DFT results

DFT-PBEsol gives monoclinic (P21/c) HfO2 with Al on 12.5% and Ge on 6.25% of cation sites and compensating vacancies on 3.12% of O sites (0 GPa, Hf26Al4Ge2O62 quasirandom supercell, single configuration) (remark: not checked against measurements) a smallest pseudocubic lattice constant of 5.066 Å, a pseudocubic lattice parameter bpc, with apc ≤ bpc ≤ cpc of 5.093 Å and a longest edge of the pseudocubic cell of 5.255 Å.
DFT-PBEsol predicts that HfO2, orthorhombic, space group Pbcn (No. 60) (film constrained in plane to the (101) net of the polar phase, biaxially strained by +1%, in its own energetically favored orientation) (remark: not checked against measurements) has a smallest pseudocubic lattice constant of 5.068 Å, a pseudocubic lattice parameter bpc, with apc ≤ bpc ≤ cpc of 5.121 Å and a longest edge of the pseudocubic cell of 5.529 Å.
DFT-PBEsol predicts that P42/nmc-phase Hf0.5Zr0.5O2 whose cation sites are 6.25% Zn and whose O sites are 3.12% vacant, the vacancies compensating the dopant (0 GPa, Hf15Zr15Zn2O62 quasirandom supercell, single configuration) (remark: not checked against measurements) has a smallest pseudocubic lattice constant of 5.059 Å, a pseudocubic lattice parameter bpc, with apc ≤ bpc ≤ cpc of 5.066 Å and a longest edge of the pseudocubic cell of 5.149 Å.
r2SCAN+rVV10 predicts that P42/nmc-phase HfO2 whose cation sites are 6.25% Ni and whose O sites are 3.12% vacant, the vacancies compensating the dopant (0 GPa, Hf30Ni2O62 quasirandom supercell, single configuration) (remark: not checked against measurements; the tetragonal cell is distorted, and is tetragonal only on average) has a smallest pseudocubic lattice constant of 5.050 Å, a pseudocubic lattice parameter bpc, with apc ≤ bpc ≤ cpc of 5.058 Å and a longest edge of the pseudocubic cell of 5.132 Å.
DFT-r2SCAN gives P42/nmc tetragonal ZrO2 containing 6.25% cerium on the metal sites (epitaxially strained to the (111) plane of the polar phase at +3% biaxial strain, in its own lowest-energy orientation, single Zr30Ce2O64 SQS) (remark: not checked against measurements; the tetragonal cell is distorted, and is tetragonal only on average) a smallest pseudocubic lattice constant of 5.154 Å, a pseudocubic lattice parameter bpc, with apc ≤ bpc ≤ cpc of 5.189 Å and a longest edge of the pseudocubic cell of 5.305 Å.
DFT-r2SCAN gives Hf0.75Zr0.25O2 with the monoclinic P21/c structure, Sr acceptors on 3.12% of the cation sublattice, O-site vacancies (1.56%) providing charge compensation (0 GPa, Hf23Zr8SrO63 quasirandom supercell, single configuration) (remark: not checked against measurements) a smallest pseudocubic lattice constant of 5.135 Å, a pseudocubic lattice parameter bpc, with apc ≤ bpc ≤ cpc of 5.208 Å and a longest edge of the pseudocubic cell of 5.314 Å.
DFT-HSE06 gives Si-doped monoclinic HfO2 (P21/c) with 6.25% of cation sites doped and uncompensated O vacancies on 3.12% of O sites (0 GPa, Hf30Si2O62 quasirandom supercell, single configuration) (remark: not checked against measurements) a smallest pseudocubic lattice constant of 5.117 Å, a pseudocubic lattice parameter bpc, with apc ≤ bpc ≤ cpc of 5.129 Å and a longest edge of the pseudocubic cell of 5.322 Å.
DFT (LDA) gives tetragonal (P42/nmc) HfO2 with La on 6.25% of the cation sites and compensating vacancies on 1.56% of the O sites (clamped to the polar phase's (111) plane at 0% biaxial strain, in its own lowest orientation, one quasi-random Hf30La2O63 cell) (remark: not checked against measurements; the tetragonal cell is distorted, and is tetragonal only on average) a smallest pseudocubic lattice constant of 5.062 Å, a pseudocubic lattice parameter bpc, with apc ≤ bpc ≤ cpc of 5.071 Å and a longest edge of the pseudocubic cell of 5.111 Å.
DFT-PBEsol gives monoclinic (P21/c) HfO2 with Ti on 6.25% of the cation sites (clamped to the polar phase's (111) plane at +2% biaxial strain, in its own lowest orientation, one quasi-random Hf30Ti2O64 cell) (remark: not checked against measurements) a smallest pseudocubic lattice constant of 4.910 Å, a pseudocubic lattice parameter bpc, with apc ≤ bpc ≤ cpc of 5.083 Å and a longest edge of the pseudocubic cell of 5.284 Å.
DFT (LDA) predicts that Hf0.5Zr0.5O2 with the monoclinic P21/c structure, Sc acceptors on 6.25% of the cation sublattice, O-site vacancies (1.56%) providing charge compensation (epitaxially strained to the (001) plane of the polar phase at +3% biaxial strain, in its own lowest-energy orientation, single Hf15Zr15Sc2O63 SQS) (remark: not checked against measurements) has a smallest pseudocubic lattice constant of 5.050 Å, a pseudocubic lattice parameter bpc, with apc ≤ bpc ≤ cpc of 5.146 Å and a longest edge of the pseudocubic cell of 5.343 Å.
r2SCAN+rVV10 gives orthorhombic antipolar HfO2 (space group No. 61, Pbca) containing cerium on 6.25% of its cation sites (epitaxially strained to the (111) plane of the polar phase at -2% biaxial strain, in its own lowest-energy orientation, single Hf30Ce2O64 SQS) (remark: not checked against measurements) a smallest pseudocubic lattice constant of 4.994 Å, a pseudocubic lattice parameter bpc, with apc ≤ bpc ≤ cpc of 5.037 Å and a longest edge of the pseudocubic cell of 5.200 Å.
DFT-r2SCAN gives antipolar orthorhombic (Pbca) ZrO2 with Mg on 3.12% of the cation sites and compensating vacancies on 1.56% of the O sites (clamped to the polar phase's (001) plane at -1% biaxial strain, in its own lowest orientation, one quasi-random Zr31MgO63 cell) (remark: not checked against measurements) a smallest pseudocubic lattice constant of 5.019 Å, a pseudocubic lattice parameter bpc, with apc ≤ bpc ≤ cpc of 5.130 Å and a longest edge of the pseudocubic cell of 5.224 Å.